Within r2SCAN+D4, neutral antisite Al on the B sublattice (site 4 of 4) in rhombohedral AlB4P3As2 (R3m) (vs. pure elements, 70 atoms/cell) is found to have a formation energy of -0.20 eV.
Neutral antisite Pd on the Zn sublattice in cubic TiPdZnAl (F-43m) (vs. pure elements, 32 atoms/cell) was studied in GGA-PBEsol, where its formation energy equals -1.27 eV.
Neutral antisite S on the Mo sublattice (site 1 of 2) in trigonal Ta2Mo2S3Se5 (P3m1) (vs. pure elements, 36 atoms/cell) was studied in PET-OMat-S (machine-learned potential) (remark: doubtful: it includes the strain energy of another functional's geometry), where its formation energy equals 5.27 eV.
A neutral C vacancy (next to 6 V) in VNbCSn (P-3m1) (32-atom cell, from the pure elements) was studied in HSE (remark: doubtful: it includes the strain energy of another functional's geometry), where its formation energy equals 1.83 eV.
Neutral antisite Au on the Al sublattice in cubic YAuAgAl (F-43m) (vs. pure elements, 32 atoms/cell) was studied in HSE (remark: doubtful: it includes the strain energy of another functional's geometry), where its formation energy equals 0.23 eV.
A neutral Ga vacancy (4-fold site) in Sr3Zn8Ga3 (C2/m) (28-atom cell, from the pure elements) was studied in PET-MAD-S 1.6 (machine-learned potential) (remark: doubtful: a label or description may not fit the structure that was computed), where its formation energy equals 1.19 eV.
Within GGA-PBEsol, the neutral Fe vacancy in tetragonal Fe4Pt5 (I4/mmm) (Pt-rich limit, 27-atom supercell) is found to have a formation energy of 1.28 eV.
The neutral Te vacancy (site 3 of 3) in trigonal In8Te3Se4S (P3m1) (vs. pure elements, 48 atoms/cell) was studied in r2SCAN+rVV10+SOC (remark: doubtful: it includes the strain energy of another functional's geometry), where its formation energy equals 1.81 eV.
Within PET-OMat-S (machine-learned potential), a neutral Rh vacancy (site 4 of 5) in VFeRh14 (P4/mmm) (32-atom cell, from the pure elements) is found to have a formation energy of 2.24 eV.
A neutral Sr vacancy (site 1 of 2) in SrBiO3 (R3) (30-atom cell, from the pure elements) was studied in optB88-vdW (remark: doubtful: it includes the strain energy of another functional's geometry), where its formation energy equals 8.28 eV.
The neutral Si vacancy (next to 4 Si) in a sheet of Si2Te (Si-rich limit, 24-atom supercell) was studied in r2SCAN+SOC (remark: doubtful: it includes the strain energy of another functional's geometry), where its formation energy equals 2.58 eV.
The neutral Pt vacancy (site 1 of 4) in tetragonal Ca2Pt7GaP3 (I-4m2) (vs. pure elements, 26 atoms/cell) was studied in r²SCAN, where its formation energy equals 1.11 eV.
The neutral Pd vacancy (site 2 of 5) in tetragonal Pd12Zn3Bi (P4/mmm) (vs. pure elements, 32 atoms/cell) was studied in r2SCAN+SOC (remark: doubtful: it includes the strain energy of another functional's geometry), where its formation energy equals 0.63 eV.
The neutral Mo vacancy (next to 6 Mo and 2 Ti) in orthorhombic TiMo3 (Cmmm) (Mo-rich limit, 36-atom supercell) was studied in HSE (remark: doubtful: it includes the strain energy of another functional's geometry), where its formation energy equals 4.03 eV.
The neutral Si vacancy in ThCr2Si2-type SrCo2Si2 (I4/mmm) (vs. pure elements, 25 atoms/cell) was studied in PET-OMat-S (machine-learned potential), where its formation energy equals 2.94 eV.
A neutral Ti-on-Ga antisite in Ti2GaC (R-3m) (28-atom cell, from the pure elements) was studied in SevenNet-l3i5 (machine-learned potential), where its formation energy equals 1.20 eV.